DFT results

According to PBE, M'-LuTaO4 (P2/c) has a hole mass (harmonic mean over directions) of 2.024 m_e.

At the PBE level, Mg2Zn2Si4P5N3 (P1) shows a hole mass (harmonic mean over directions) of 0.787 m_e and an energy of mixing from MgZnSi2N4 and MgZnSi2P4 in the P21 structure of 106.6 meV/atom.

According to PBE+D3(BJ), trigonal AlIn2Ga9Se12 (P31m) has a hole mass (harmonic mean over directions) of 0.233 m_e and an energy of mixing from InGa3Se4 and AlGa3Se4 in the P3m1 structure of -5.041 meV/atom.

At the PW91 level, monoclinic SnGeBi4Te8 (C2/m) shows a hole mass (harmonic mean over directions) of 0.084 m_e.

According to r2SCAN, monoclinic ScAl3O6 (Cm) has a hole mass (harmonic mean over directions) of 2.232 m_e.

According to MS2, rhombohedral Lu4AlGa3O12 (R3) has a hole mass (harmonic mean over directions) of 1.892 m_e.

According to LDA, orthorhombic AgAlSeS (I212121) (remark: doubtful) has a hole mass (harmonic mean over directions) of 0.499 m_e.

At the PBEsol level, Mg2Zn2CdO5 (Cm) (remark: doubtful) shows a hole mass (harmonic mean over directions) of 0.643 m_e.